crystal & symmetry & system & method & orientationally averaged effective hole mass (harmonic average) [m_e] \\
\hline
Sr2ZnO2I2 & I4/mmm & sheet, 2 layers & rVV10 & 0.508 \\